{"compound": "diamond-cubic Ge", "space_group": "Fd-3m", "system": "Ta interstitial migration, path: the lowest for long-range travel, charge +2", "method": "HSE06", "remark": "the same calculation in r2SCAN missed its lab check", "lowest eigenvalue of the saddle-point elastic dipole tensor relative to the orientation-averaged ground state (positive for lattice expansion) [eV]": 5.9, "middle principal value of the elastic dipole difference between the transition state and the orientational average of the ground state, positive for expansion [eV]": 5.9, "highest principal value of the activation elastic dipole tensor (saddle point minus orientation-averaged ground state, positive for expansion) [eV]": 8.3}
{"compound": "polar orthorhombic HfO2", "space_group": "Pca21", "system": "Si interstitial migration, path: the lowest for long-range travel along one line, charge 0", "method": "r²SCAN", "remark": "a rival form or path lies close; not checked against measurements", "lowest eigenvalue of the saddle-point elastic dipole tensor relative to the orientation-averaged ground state (positive for lattice expansion) [eV]": 6.1, "middle principal value of the elastic dipole difference between the transition state and the orientational average of the ground state, positive for expansion [eV]": 13.8, "highest principal value of the activation elastic dipole tensor (saddle point minus orientation-averaged ground state, positive for expansion) [eV]": 22.6}